Relaxed structures from a DFT study of one Pb atom on free-standing monolayer 1H-WSe2 with a vacancy of one W and three of its Se neighbours (cut from the upper face)

They can include metastable forms and reference structures, such as a clean host or a free molecule. Learned potentials proposed many of the starting structures, and made any amorphous part.

A slab (PbSe51W26), relaxed in r2SCAN+rVV10:
78
Lattice="14.8463 8.5715 0 -14.8463 8.5715 0 0 0 17" pbc="T T F"
Se 0.045 1.963 6.422
Se -1.666 4.82 6.521
Se 1.677 4.807 6.543
Se 9.878 7.607 6.533
Se 11.597 10.439 6.544
Se -4.953 4.725 6.63
Se 4.934 4.733 6.601
Se -9.939 7.573 6.623
Se -6.614 7.59 6.638
Se -3.317 7.625 6.613
Se 3.312 7.637 6.622
Se 6.589 7.62 6.62
Se 0.004 7.667 6.589
Se -11.595 10.353 6.591
Se -8.278 10.449 6.619
Se -4.964 10.461 6.611
Se -1.648 10.497 6.623
Se 1.654 10.505 6.636
Se 4.955 10.497 6.647
Se 8.27 10.476 6.647
Se -6.614 13.315 6.604
Se -3.277 13.313 6.575
Se 0.051 13.386 6.596
Se 6.582 13.327 6.673
Se 3.272 13.394 6.664
Se -1.274 16.349 7.14
W -1.538 2.899 8.085
W 1.568 2.887 8.123
W -0.002 5.725 8.213
W 11.539 8.463 8.15
W -1.659 14.235 8.227
W -4.933 14.291 8.241
W -4.864 2.808 8.271
W 4.895 2.829 8.259
W -9.922 5.73 8.336
W -6.588 5.691 8.315
W -3.29 5.702 8.264
W 3.295 5.707 8.267
W 6.582 5.702 8.27
W -11.548 8.498 8.324
W -8.276 8.546 8.29
W 8.269 8.541 8.28
W -4.96 8.565 8.288
W -1.654 8.578 8.269
W 1.65 8.581 8.281
W 4.954 8.577 8.299
W -6.616 11.41 8.273
W -3.322 11.429 8.282
W 3.3 11.449 8.308
W 6.614 11.416 8.321
W -0.006 11.463 8.292
W 1.6 14.305 8.335
Se -13.628 7.916 9.368
Se -3.038 1.758 9.847
Se 3.152 1.893 9.897
Se -4.901 4.709 9.945
Se -1.601 4.723 9.874
Se 1.594 4.739 9.885
Se 4.932 4.734 9.93
Se -3.295 7.606 9.937
Se -0.007 7.609 9.919
Se 3.293 7.608 9.946
Se 6.612 7.602 9.947
Se 9.966 7.594 9.918
Se 8.318 10.446 9.947
Se -8.29 10.476 9.932
Se -4.967 10.475 9.95
Se -1.66 10.481 9.94
Se -6.591 13.333 9.913
Se -3.306 13.363 9.931
Se -9.929 7.645 9.999
Se -6.604 7.611 9.961
Se 1.634 10.487 9.952
Se 4.95 10.475 9.978
Se 6.601 13.324 9.985
Se -0.067 13.399 9.983
Se 3.228 13.362 9.985
Pb 0.033 1.97 10.578

A slab (PbSe51W26), relaxed in r2SCAN+rVV10:
78
Lattice="14.8463 8.5715 0 -14.8463 8.5715 0 0 0 17" pbc="T T F"
Se 1.645 4.735 6.646
Se -9.91 7.593 6.602
Se -3.278 13.35 6.646
Se 3.315 13.357 6.603
Se -3.303 1.907 6.691
Se -1.654 4.707 6.654
Se 4.925 4.749 6.667
Se -8.257 4.766 6.671
Se -4.951 4.772 6.66
Se 8.248 4.774 6.668
Se -6.592 7.631 6.653
Se -3.295 7.617 6.669
Se -0.01 7.613 6.668
Se 3.288 7.604 6.67
Se 6.602 7.616 6.669
Se 9.943 7.651 6.655
Se -11.607 10.395 6.651
Se -8.268 10.489 6.659
Se -4.942 10.494 6.67
Se -1.65 10.503 6.667
Se 1.628 10.487 6.659
Se 4.941 10.464 6.653
Se 8.238 10.472 6.66
Se 0.04 13.425 6.651
Se 0.006 1.689 6.796
Se -1.459 16.293 6.798
W -1.628 2.82 8.328
W 4.903 2.844 8.319
W -4.988 2.879 8.326
W 1.533 2.851 8.257
W -9.934 5.735 8.315
W -6.598 5.731 8.323
W -3.287 5.701 8.332
W -0.015 5.68 8.321
W 3.275 5.691 8.34
W 6.583 5.709 8.329
W 9.92 5.744 8.321
W -11.483 8.505 8.317
W -8.264 8.565 8.302
W -4.946 8.582 8.329
W -1.653 8.587 8.329
W 1.642 8.575 8.327
W 4.941 8.564 8.329
W 8.266 8.567 8.332
W 11.591 8.571 8.329
W -6.606 11.433 8.327
W 3.296 11.446 8.302
W 6.584 11.42 8.323
W -3.291 11.461 8.339
W -0.012 11.474 8.319
W 1.739 14.263 8.317
W -1.703 14.389 8.257
Se -13.513 7.802 9.381
Se 3.16 1.873 9.94
Se -0.042 13.468 9.94
Se -3.362 1.941 10.01
Se -1.623 4.709 10.003
Se 1.587 4.7 9.988
Se 4.929 4.738 9.995
Se -8.266 4.772 9.975
Se -4.961 4.783 9.995
Se 8.255 4.775 9.982
Se -9.907 7.636 10
Se -6.608 7.637 9.984
Se -3.293 7.618 9.992
Se -0.008 7.606 9.982
Se 3.283 7.609 9.994
Se 6.602 7.614 9.993
Se 9.958 7.623 10.003
Se -8.28 10.476 9.973
Se -4.948 10.495 9.994
Se -1.639 10.504 9.995
Se 1.633 10.504 9.974
Se 4.928 10.475 9.984
Se 8.224 10.476 9.995
Se 3.28 13.333 10.001
Se -3.277 13.418 9.988
Pb -0.91 0.535 10.398

A slab (PbSe51W26), relaxed in r2SCAN+rVV10:
78
Lattice="14.8463 8.5715 0 -14.8463 8.5715 0 0 0 17" pbc="T T F"
Pb -13.362 7.717 6.433
Se -3.299 1.906 7.083
Se -1.655 4.76 7.131
Se 1.694 4.792 7.137
Se 9.899 7.624 7.133
Se -3.298 13.282 7.144
Se 4.943 4.747 7.21
Se -4.953 4.75 7.219
Se -9.955 7.598 7.233
Se -6.616 7.605 7.228
Se -3.307 7.616 7.203
Se 0.004 7.636 7.193
Se 3.312 7.638 7.212
Se 6.597 7.626 7.203
Se -11.575 10.398 7.192
Se -8.265 10.466 7.212
Se -4.959 10.456 7.212
Se -1.641 10.491 7.214
Se 1.649 10.497 7.214
Se 4.95 10.498 7.228
Se 8.255 10.484 7.221
Se -6.607 13.323 7.198
Se 6.587 13.338 7.241
Se 0.052 13.395 7.188
Se 3.282 13.396 7.241
Se 0.115 1.673 7.455
Se -1.369 16.213 7.521
W -1.63 2.836 8.715
W 11.57 8.572 8.72
W 1.653 2.935 8.778
W 0.016 5.69 8.819
W -1.704 14.222 8.794
W -4.915 14.287 8.826
W -4.888 2.823 8.851
W -9.919 5.728 8.906
W -6.598 5.702 8.895
W -3.276 5.7 8.857
W 3.291 5.721 8.869
W 6.594 5.718 8.863
W -11.638 8.524 8.917
W -8.277 8.571 8.882
W -4.952 8.558 8.883
W -1.654 8.571 8.862
W 1.653 8.584 8.869
W 4.958 8.581 8.883
W 8.272 8.556 8.859
W -9.925 11.409 8.871
W -6.608 11.417 8.87
W -3.313 11.43 8.874
W 6.607 11.432 8.896
W 0.004 11.464 8.875
W 3.285 11.452 8.884
W 1.631 14.387 8.923
Se -13.494 7.796 10.38
Se -3.098 1.795 10.455
Se 3.175 1.915 10.517
Se -4.907 4.724 10.528
Se -1.595 4.665 10.463
Se 1.612 4.748 10.521
Se 4.943 4.753 10.527
Se 8.268 4.778 10.506
Se -6.611 7.617 10.549
Se -3.286 7.595 10.534
Se -0.004 7.592 10.505
Se 3.298 7.623 10.54
Se 6.624 7.618 10.535
Se 10.006 7.625 10.468
Se -8.275 10.481 10.54
Se -4.956 10.471 10.543
Se -1.645 10.482 10.528
Se 1.632 10.493 10.541
Se 8.302 10.459 10.528
Se -3.31 13.365 10.531
Se -0.064 13.425 10.534
Se -8.248 4.761 10.567
Se -9.956 7.653 10.555
Se 4.944 10.486 10.552
Se 3.239 13.368 10.553

A slab (PbSe51W26), relaxed in r2SCAN+rVV10:
78
Lattice="14.8463 8.5715 0 -14.8463 8.5715 0 0 0 17" pbc="T T F"
Pb -1.318 2.849 5.809
Se 1.707 4.769 7.701
Se -1.642 4.919 7.659
Se 9.841 7.555 7.718
Se 11.527 10.365 7.668
Se 0.124 1.692 7.79
Se -4.982 4.723 7.798
Se 4.955 4.722 7.819
Se -9.958 7.584 7.849
Se -6.626 7.58 7.849
Se -3.333 7.621 7.817
Se 3.32 7.621 7.823
Se 6.586 7.596 7.828
Se 0.026 7.665 7.789
Se -11.55 10.401 7.79
Se -8.261 10.429 7.84
Se -4.972 10.435 7.837
Se -1.651 10.469 7.834
Se 1.662 10.483 7.839
Se 8.242 10.454 7.832
Se -6.62 13.281 7.825
Se -3.304 13.256 7.779
Se 0.045 13.333 7.798
Se 4.953 10.473 7.851
Se 6.566 13.318 7.875
Se 3.278 13.361 7.856
Se -1.393 16.206 8.167
W -1.523 2.921 9.183
W 1.611 2.916 9.343
W 11.521 8.4 9.31
W -3.302 5.663 9.436
W 0.038 5.694 9.384
W 9.97 11.376 9.431
W -1.688 14.18 9.42
W -6.592 5.673 9.51
W 3.288 5.692 9.461
W 6.588 5.687 9.487
W -8.276 8.532 9.51
W -4.968 8.536 9.506
W -1.652 8.545 9.47
W 8.271 8.523 9.475
W -11.592 8.555 9.514
W 1.664 8.565 9.486
W 4.955 8.557 9.506
W -9.925 11.391 9.481
W -6.615 11.384 9.504
W -3.325 11.394 9.501
W -0.001 11.428 9.497
W 3.303 11.427 9.513
W 6.609 11.4 9.518
W -4.942 14.261 9.452
W 1.61 14.27 9.523
W 4.905 14.288 9.534
Se 1.141 16.462 10.44
Se -2.973 1.755 10.916
Se -1.571 4.639 11.013
Se 3.136 1.919 11.1
Se -4.889 4.672 11.129
Se 1.587 4.709 11.093
Se 4.926 4.729 11.142
Se -3.288 7.547 11.132
Se 0.003 7.565 11.106
Se 9.98 7.584 11.115
Se 8.336 10.438 11.13
Se -6.592 13.316 11.139
Se -3.316 13.336 11.146
Se -9.978 7.647 11.187
Se -6.611 7.576 11.178
Se 3.295 7.581 11.152
Se 6.621 7.593 11.156
Se -8.287 10.45 11.165
Se -4.963 10.44 11.175
Se -1.653 10.443 11.15
Se 1.641 10.463 11.163
Se 4.955 10.458 11.183
Se 3.224 13.344 11.191
Se 6.593 13.311 11.181
Se -0.069 13.376 11.169

A slab (PbSe51W26), relaxed in r2SCAN+rVV10:
78
Lattice="14.8463 8.5715 0 -14.8463 8.5715 0 0 0 17" pbc="T T F"
Se -1.796 16.102 6.659
Se 9.756 7.585 6.82
Se -3.396 13.222 6.82
Se 0.007 1.821 6.939
Se -1.654 4.827 6.893
Se 1.67 4.772 6.932
Se -9.876 7.625 6.932
Se -13.261 7.66 6.94
Se 11.586 10.45 6.874
Se -11.527 10.484 6.948
Se -6.676 13.284 6.95
Se 3.357 13.291 6.894
Se 0 13.374 6.875
Se -8.214 4.749 7.001
Se -4.924 4.741 6.994
Se 4.925 4.753 6.999
Se -6.588 7.599 7.015
Se -3.295 7.621 7.014
Se 0.009 7.649 7.001
Se 3.29 7.632 7.015
Se 6.555 7.618 6.994
Se -4.967 10.433 6.994
Se -8.264 10.453 6.999
Se -1.63 10.484 6.98
Se 1.648 10.502 6.995
Se 4.956 10.473 7.014
Se 8.268 10.483 6.98
W 11.504 8.368 8.354
W -1.844 14.344 8.355
W -1.517 2.922 8.45
W -4.968 14.271 8.532
W 1.776 14.361 8.451
W 1.621 2.871 8.554
W -9.914 5.727 8.618
W 0.006 5.687 8.618
W -11.546 8.534 8.554
W 8.261 8.555 8.619
W -3.303 11.442 8.619
W 9.968 11.381 8.611
W -0.002 11.507 8.612
W -6.566 5.693 8.673
W -3.262 5.684 8.656
W 3.276 5.706 8.665
W 6.576 5.707 8.65
W -8.263 8.548 8.665
W -4.947 8.556 8.681
W -1.646 8.593 8.666
W 1.65 8.603 8.673
W 4.939 8.574 8.682
W -9.909 11.418 8.657
W -6.612 11.407 8.65
W 6.622 11.414 8.666
W 3.295 11.469 8.657
Pb -14.498 8.767 9.471
Se 11.818 10.244 10.091
Se -0.062 13.678 10.092
Se 9.995 7.576 10.206
Se -3.285 13.433 10.206
Se -4.891 4.688 10.315
Se -1.584 4.657 10.277
Se 1.602 4.69 10.299
Se 4.932 4.749 10.327
Se -9.98 7.607 10.299
Se -6.604 7.598 10.341
Se -3.277 7.598 10.33
Se 0.001 7.603 10.309
Se 3.281 7.618 10.341
Se 6.624 7.616 10.317
Se -11.646 10.415 10.268
Se 8.325 10.449 10.299
Se -8.264 10.462 10.327
Se -4.935 10.493 10.317
Se -1.631 10.549 10.299
Se 4.945 10.499 10.331
Se 1.619 10.557 10.315
Se -6.576 13.342 10.273
Se 6.589 13.336 10.309
Se 3.246 13.436 10.278

A slab (PbSe51W26), relaxed in r2SCAN+rVV10:
78
Lattice="14.8463 8.5715 0 -14.8463 8.5715 0 0 0 17" pbc="T T F"
Se 0 1.941 6.72
Se -13.167 7.606 6.719
Se 13.168 7.606 6.72
Se -3.281 1.897 6.849
Se 3.282 1.897 6.847
Se -1.668 4.827 6.837
Se 1.669 4.827 6.838
Se -9.834 7.607 6.837
Se 9.834 7.607 6.838
Se -3.344 13.289 6.838
Se 3.344 13.289 6.837
Se 0 13.358 6.849
Se -8.204 4.739 6.936
Se -4.932 4.749 6.945
Se 4.932 4.749 6.945
Se 8.205 4.74 6.936
Se 0 7.672 6.936
Se -8.27 10.473 6.944
Se -1.644 10.502 6.945
Se 1.644 10.502 6.945
Se 8.27 10.473 6.945
Se -6.583 7.616 6.962
Se -3.301 7.638 6.962
Se 3.302 7.639 6.962
Se 6.583 7.616 6.962
Se -4.962 10.469 6.962
Se 4.962 10.469 6.962
W -1.534 2.908 8.399
W 1.535 2.907 8.398
W -11.563 8.452 8.398
W 11.563 8.451 8.399
W -1.749 14.365 8.399
W 1.75 14.365 8.398
W -9.905 5.722 8.542
W 0 5.708 8.542
W 9.906 5.722 8.542
W -4.892 2.827 8.58
W 4.893 2.827 8.58
W -6.576 5.704 8.617
W -3.271 5.7 8.599
W 3.271 5.7 8.599
W 6.576 5.704 8.617
W -8.277 8.559 8.599
W -4.949 8.574 8.634
W -1.649 8.601 8.617
W 1.649 8.601 8.617
W 4.949 8.574 8.634
W 8.277 8.559 8.599
W -6.622 11.419 8.617
W 6.622 11.419 8.617
W -3.298 11.464 8.599
W 0 11.497 8.58
W 3.298 11.464 8.599
Pb -0.002 0.003 9.227
Se -3.058 1.768 10.107
Se 3.058 1.768 10.106
Se 0 13.616 10.106
Se -1.58 4.673 10.206
Se 1.581 4.672 10.206
Se -10.012 7.609 10.206
Se 10.012 7.608 10.206
Se -3.254 13.442 10.206
Se 3.254 13.442 10.206
Se -4.903 4.719 10.267
Se 4.903 4.718 10.267
Se -8.264 4.774 10.252
Se 8.264 4.774 10.252
Se -6.621 7.614 10.281
Se -3.281 7.607 10.281
Se 0 7.603 10.252
Se 3.281 7.606 10.281
Se 6.621 7.614 10.281
Se -8.311 10.462 10.267
Se -4.944 10.502 10.281
Se -1.633 10.542 10.267
Se 1.633 10.542 10.267
Se 4.944 10.502 10.281
Se 8.311 10.462 10.267

A slab (PbSe51W26), relaxed in r2SCAN+rVV10:
78
Lattice="14.8463 8.5715 0 -14.8463 8.5715 0 0 0 17" pbc="T T F"
Se -0.036 2.083 6.552
Se 1.688 4.791 6.707
Se -1.706 4.887 6.666
Se 11.558 10.463 6.732
Se 4.938 4.724 6.799
Se -4.971 4.775 6.806
Se 3.324 7.635 6.799
Se 6.63 7.622 6.808
Se 9.967 7.633 6.758
Se -3.332 7.665 6.8
Se 0.008 7.676 6.772
Se -8.293 10.454 6.834
Se -4.968 10.481 6.824
Se -1.639 10.519 6.809
Se 1.663 10.516 6.823
Se 4.965 10.496 6.838
Se 8.261 10.485 6.82
Se -6.598 13.327 6.803
Se -3.281 13.306 6.754
Se -8.268 4.776 6.88
Se -10.017 7.578 6.906
Se -6.65 7.621 6.851
Se -11.626 10.305 6.853
Se 0.129 13.433 6.9
Se 3.306 13.409 6.893
Se -1.276 16.228 7.015
W -1.6 2.996 8.236
W 1.546 2.912 8.333
W -4.91 2.861 8.449
W -3.296 5.74 8.446
W -0.002 5.716 8.38
W 3.289 5.708 8.446
W 11.646 8.503 8.381
W -4.902 14.302 8.441
W -1.739 14.29 8.401
W 4.895 2.836 8.479
W -6.59 5.714 8.513
W 6.594 5.708 8.46
W -8.299 8.57 8.525
W -4.969 8.583 8.491
W -1.657 8.595 8.453
W 1.665 8.586 8.46
W 4.974 8.567 8.476
W 8.318 8.559 8.465
W -6.619 11.427 8.482
W 0.001 11.44 8.496
W 3.317 11.435 8.512
W 6.623 11.418 8.513
W -3.302 11.45 8.483
W -11.644 8.437 8.62
W 4.944 14.279 8.588
W 1.774 14.305 8.671
Pb -0.079 0.602 9.207
Se -3.124 1.873 10.014
Se 3.133 1.919 10.113
Se -4.901 4.748 10.138
Se -1.604 4.737 10.053
Se 1.583 4.729 10.069
Se 4.926 4.756 10.125
Se 8.266 4.787 10.112
Se -3.291 7.626 10.13
Se 0 7.6 10.087
Se 3.301 7.604 10.123
Se 6.646 7.61 10.125
Se 10.036 7.621 10.113
Se -4.96 10.494 10.148
Se -1.655 10.48 10.144
Se 1.641 10.469 10.15
Se 8.323 10.458 10.138
Se -3.303 13.386 10.148
Se -0.086 13.392 10.133
Se -8.203 4.739 10.204
Se -9.924 7.648 10.244
Se -6.608 7.629 10.17
Se 4.975 10.444 10.164
Se -8.295 10.5 10.155
Se 3.343 13.247 10.268
Se 1.682 16.018 10.448
